Simulation summary

MgRuGa in Pmmm was studied in r2SCAN+rVV10, where its mean density of states in a window of roughly ±0.2 eV centred on E_F equals 0.563 states/eV per atom and its Fermi velocity averaged over the Fermi surface equals 4.775 10⁵ m/s.
Within r2SCAN meta-GGA, Zr₂WIn in P4/mmm is found to have a mean density of states in a window of roughly ±0.2 eV centred on E_F of 0.521 states/eV per atom, a Fermi velocity averaged over the Fermi surface of 4.477 10⁵ m/s, a Hill shear modulus of 53.05 GPa, a Young's modulus E in the Hill approximation of 139.9 GPa, a second-order elastic constant C11 of 211.2 GPa and a second-order elastic constant C12 of 101.5 GPa.
Within r2SCAN meta-GGA, ScAuGe in P6₃mc (-0.5% axial strain in the [112̄0] direction) is found to have a mean density of states in a window of roughly ±0.2 eV centred on E_F of 0.322 states/eV per atom, an E_strain of 0.182 meV atom⁻¹ and a longitudinal stress in uniaxial tension (+) or compression (−) of -0.623 GPa.
Within PBEsol+SOC, ScCo₃Al₂ in P4/mmm is found to have a mean density of states in a window of roughly ±0.2 eV centred on E_F of 0.515 states/eV per atom.
Within LAK, Al₂Si in P4/nmm is found to have a mean density of states in a window of roughly ±0.2 eV centred on E_F of 0.384 states/eV per atom.
LaPdSi in P6̄m2 was studied in LDA (VWN), where its mean density of states in a window of roughly ±0.2 eV centred on E_F equals 0.784 states/eV per atom and its Fermi velocity averaged over the Fermi surface equals 3.666 10⁵ m/s.
Within r2SCAN meta-GGA, Mg2ZnIn in Cmmm (on the lattice of Mg2AuIn) is found to have a mean density of states in a window of roughly ±0.2 eV centred on E_F of 0.372 states/eV per atom, a directionally averaged bare plasma frequency of 9.041 eV and a directionally averaged resistivity–mean free path product of 8.445 10⁻¹⁶ Ω m².
Within vdW-DF3-opt1, Ca2La4CoNi3 in Cm (-1% biaxial strain in the (001) plane) is found to have a mean density of states in a window of roughly ±0.2 eV centred on E_F of 0.876 states/eV per atom.
Within r2SCAN meta-GGA, CaGeC in P4/nmm is found to have a mean density of states in a window of roughly ±0.2 eV centred on E_F of 0.213 states/eV per atom, a directionally averaged bare plasma frequency of 2.374 eV, an intraband plasma energy for polarisation parallel to the basal plane of 2.332 eV, an intraband plasma energy for polarisation parallel to the c axis of 2.457 eV, a directionally averaged resistivity–mean free path product of 41.70 10⁻¹⁶ Ω m² and a ρλ perpendicular to the c-axis of 43.29 10⁻¹⁶ Ω m².
Within r2SCAN meta-GGA, LaPt₂Al₃ in P6/mmm is found to have a mean density of states in a window of roughly ±0.2 eV centred on E_F of 0.504 states/eV per atom, a directionally averaged bare plasma frequency of 5.733 eV, an intraband plasma energy for polarisation parallel to the basal plane of 5.625 eV, an intraband plasma energy for polarisation parallel to the c axis of 5.942 eV, a directionally averaged resistivity–mean free path product of 11.67 10⁻¹⁶ Ω m² and a ρλ perpendicular to the c-axis of 11.12 10⁻¹⁶ Ω m².
Within DFT (PBEsol), MnRuRhGe in F4̄3m is found to have a mean density of states in a window of roughly ±0.2 eV centred on E_F of 0.604 states/eV per atom, a Fermi velocity averaged over the Fermi surface of 2.261 10⁵ m/s, a spin polarization near the Fermi level of 95.21 %, a Hill shear modulus of 99.15 GPa, a Young's modulus E in the Hill approximation of 261.1 GPa and a second-order elastic constant C11 of 331.5 GPa.
Within DFT (PBEsol), Y₂Au₂Te in P6̄m2 is found to have a mean density of states in a window of roughly ±0.2 eV centred on E_F of 0.967 states/eV per atom, a Hill shear modulus of 12.92 GPa, a Young's modulus E in the Hill approximation of 36.67 GPa, a second-order elastic constant C11 of 120.3 GPa, a second-order elastic constant C12 of 99.17 GPa and a second-order elastic constant C13 of 47.93 GPa.
Within r2SCAN meta-GGA, Zr₂PdPtCu₂In₂ in P4̄m2 is found to have a mean density of states in a window of roughly ±0.2 eV centred on E_F of 0.388 states/eV per atom.
Within DFT (PBEsol), AuAg₃In₂ in Pm is found to have a mean density of states in a window of roughly ±0.2 eV centred on E_F of 0.250 states/eV per atom, a Hill shear modulus of 26.00 GPa, a Young's modulus E in the Hill approximation of 71.57 GPa, a directionally averaged bare plasma frequency of 6.614 eV, a directionally averaged resistivity–mean free path product of 12.84 10⁻¹⁶ Ω m² and a Poisson's ratio (Voigt–Reuss–Hill average) of 0.377.
Within HSE06 hybrid DFT, Sc₂RhPd in P4/mmm (remark: doubtful: differences from other cells or methods may come from unequal k-meshes, smearings or other settings) is found to have a mean density of states in a window of roughly ±0.2 eV centred on E_F of 0.397 states/eV per atom.
Pd₂In₃ in P3̄m1 was studied in optB88-vdW, where its mean density of states in a window of roughly ±0.2 eV centred on E_F equals 0.326 states/eV per atom.
Within DFT (PBEsol), Y₂LaInO in P4/mmm is found to have a mean density of states in a window of roughly ±0.2 eV centred on E_F of 0.596 states/eV per atom, a Hill shear modulus of 45.08 GPa, a Young's modulus E in the Hill approximation of 114.3 GPa, a second-order elastic constant C11 of 141.1 GPa, a second-order elastic constant C12 of 68.61 GPa and a second-order elastic constant C13 of 41.20 GPa.
Within TASK, Ba2MgInZn2Ga4 in C222 (-0.5% biaxial strain in the (001) plane) (remark: doubtful) is found to have a mean density of states in a window of roughly ±0.2 eV centred on E_F of 0.357 states/eV per atom.
TiAuNiAl in F4̄3m was studied in HSE12s, where its mean density of states in a window of roughly ±0.2 eV centred on E_F equals 0.406 states/eV per atom and its Fermi velocity averaged over the Fermi surface equals 5.409 10⁵ m/s.
Y₂ZrP₃ in I4/mmm ((001) in-plane biaxial strain of +0.5%) was studied in r2SCAN+SOC, where its mean density of states in a window of roughly ±0.2 eV centred on E_F equals 0.256 states/eV per atom, its E_strain equals 0.881 meV atom⁻¹ and its average in-plane stress (σ_xx + σ_yy)/2 (tensile > 0) equals 1.328 GPa.
Within DFT (PBEsol), Ti₂AgH₂ in I4/mmm is found to have a mean density of states in a window of roughly ±0.2 eV centred on E_F of 0.679 states/eV per atom.
Within DFT (PBEsol), Y₂NiAg in Amm2 (with the lattice vectors of Y₂PtAg) is found to have a mean density of states in a window of roughly ±0.2 eV centred on E_F of 0.707 states/eV per atom and a Fermi velocity averaged over the Fermi surface of 3.995 10⁵ m/s.
AlSc₂Hf in P4/mmm was studied in r2SCAN+SOC, where its mean density of states in a window of roughly ±0.2 eV centred on E_F equals 0.833 states/eV per atom and its Fermi velocity averaged over the Fermi surface equals 3.253 10⁵ m/s.
Within r2SCAN meta-GGA, Sc₃CoNi₂ in P4/mmm is found to have a mean density of states in a window of roughly ±0.2 eV centred on E_F of 0.484 states/eV per atom, a spin polarization near the Fermi level of 15.69 % and a largest local spin magnetic moment μ_spin of 1.298 Bohr magnetons.